* ScRuRhGa in F4̄3m: r2SCAN meta-GGA lowest optical phonon at the zone centre (negative if imaginary) 173.2 cm⁻¹
* InAl3N4 in Amm2: DFT (PBEsol) lowest optical phonon at the zone centre (negative if imaginary) 129.7 cm⁻¹, mean lattice thermal conductivity at 300 K 79.77 W/(m K), mean lattice thermal conductivity at 300 K with a single isotope of each element 80.25 W/(m K)
* SrBi₂O₆ in P3̄1m, +4.5% (101̄0) biaxial strain, out-of-plane dimension fixed: DFT (PBEsol) lowest optical phonon at the zone centre (negative if imaginary) 68.98 cm⁻¹
* Na₃AsS₄ in Pmn2₁: r2SCAN meta-GGA lowest optical phonon at the zone centre (negative if imaginary) 38.10 cm⁻¹
* SrRuZn in P6̄m2: HSE06 hybrid DFT lowest optical phonon at the zone centre (negative if imaginary) 119.6 cm⁻¹
* Co3Cu in I4/mmm: EAM (force field) lowest optical phonon at the zone centre (negative if imaginary) 195.4 cm⁻¹
* orthorhombic BeSiN2 in Pna21: DFT (PBEsol) lowest optical phonon at the zone centre (negative if imaginary) 287.5 cm⁻¹, mean electronic relative permittivity 4.602, long-wavelength refractive index (mean over directions) 2.145
* tetragonal HfO₂, +2% strain applied along the [110] axis: r2SCAN meta-GGA lowest optical phonon at the zone centre (negative if imaginary) 11.84 cm⁻¹, mean electronic relative permittivity 4.734, long-wavelength refractive index (mean over directions) 2.176; vs experiment: unstrained HfO2 (phase not stated): electronic permittivity = 4 (from refractive index squared), refractive index = 1.95 (infrared)
* As₄O₂S₂TeSe in Cm: rVV10 lowest optical phonon at the zone centre (negative if imaginary) -211.4 cm⁻¹
* Ge2S3Se in Pm, -2% biaxial strain in the (100) plane: rVV10 lowest optical phonon at the zone centre (negative if imaginary) 84.66 cm⁻¹
* CsNa2LaCl6 in R3: HISS lowest optical phonon at the zone centre (negative if imaginary) 41.98 cm⁻¹
* Cd₂AuZn₃ in R3̄m: DFT (PBEsol) lowest optical phonon at the zone centre (negative if imaginary) 17.27 cm⁻¹, resistivity from phonons at 300 K (in the basal plane) 17.99 μΩ cm, resistivity from phonons at 300 K (along c) 21.85 μΩ cm, electron-phonon coupling constant λ 0.711, electrons' mean free path at 300 K 8.169 nm
* GaAlAsN in Pmc2₁: PET-OMAD-S (machine-learned potential) lowest optical phonon at the zone centre (negative if imaginary) 79.91 cm⁻¹
* Ba₆InGaO₁₀ in I4̄2m, biaxial ε∥ = -1.5%, (001) plane: r2SCAN meta-GGA lowest optical phonon at the zone centre (negative if imaginary) 17.37 cm⁻¹
* CsCl-type PdAl, +3.38% shear, axes [110] and [001]: MEAM (force field) lowest optical phonon at the zone centre (negative if imaginary) 239.1 cm⁻¹
* GdMnCo₄ in F4̄3m: r2SCAN meta-GGA (remark: not the ground state) lowest optical phonon at the zone centre (negative if imaginary) 131.6 cm⁻¹
* AlNbO₄ in F4̄3m: HSE06 hybrid DFT lowest optical phonon at the zone centre (negative if imaginary) 56.74 cm⁻¹
* Mg₃Hg₃S₄Se₂ in P3m1: PET-OMAD-S+D3(BJ) (machine-learned potential) lowest optical phonon at the zone centre (negative if imaginary) 15.10 cm⁻¹
* Ga₂Sb in P6₃/mmc: PET-OMAD-S (machine-learned potential) lowest optical phonon at the zone centre (negative if imaginary) 20.63 cm⁻¹
* beta-SrGeP₂O₈, -1% strain applied along the [010] axis: DFT (PBEsol) lowest optical phonon at the zone centre (negative if imaginary) 41.22 cm⁻¹, mean electronic relative permittivity 3.007, long-wavelength refractive index (mean over directions) 1.734
* L12 Fe₃Ga, +4.5% shear, axes [001] and [110]: r2SCAN meta-GGA lowest optical phonon at the zone centre (negative if imaginary) 196.0 cm⁻¹
* SnHgS2 in R-3m: DFT-LDA (remark: doubtful: it relaxed to a cell whose proportions differ from the given one's by over 8%) lowest optical phonon at the zone centre (negative if imaginary) 27.94 cm⁻¹
* AtBr₃ in Cmc2₁: rVV10 lowest optical phonon at the zone centre (negative if imaginary) 33.15 cm⁻¹
* Cu₂AuIn in P4/mmm: r2SCAN meta-GGA lowest optical phonon at the zone centre (negative if imaginary) 56.81 cm⁻¹
* V2Rh in Fd-3m: HSE06 hybrid DFT lowest optical phonon at the zone centre (negative if imaginary) 131.3 cm⁻¹
* CuBi₃O₆ in P2/m: r2SCAN meta-GGA lowest optical phonon at the zone centre (negative if imaginary) 14.56 cm⁻¹
* Sr₂ZnO₂ClBr in I4mm: GAM lowest optical phonon at the zone centre (negative if imaginary) 69.49 cm⁻¹, mean electronic relative permittivity 3.633, long-wavelength refractive index (mean over directions) 1.906, birefringence (extraordinary less ordinary index) -0.025
* CdMn2NAs in Cmcm: r2SCAN meta-GGA (remark: doubtful: it relaxed to a cell whose proportions differ from the given one's by over 8%) lowest optical phonon at the zone centre (negative if imaginary) -179.9 cm⁻¹
* BaRuAs₂ in R3̄m: SevenNet-0 (machine-learned potential) (remark: doubtful: it relaxed to a cell whose proportions differ from the given one's by over 8%) lowest optical phonon at the zone centre (negative if imaginary) 56.15 cm⁻¹
* NiAu4Ag in P4/mmm, +3% shear strain between [100] and [001]: r2SCAN meta-GGA lowest optical phonon at the zone centre (negative if imaginary) 44.14 cm⁻¹
* Au₃Cu₅ in Cmmm, under an applied pressure of 12 GPa: EAM (force field) lowest optical phonon at the zone centre (negative if imaginary) 60.82 cm⁻¹
* Ta₃Nb₄ in I4/mmm, -2.4% (001) biaxial strain, out-of-plane dimension fixed: PET-OMAD-S (machine-learned potential) lowest optical phonon at the zone centre (negative if imaginary) 42.12 cm⁻¹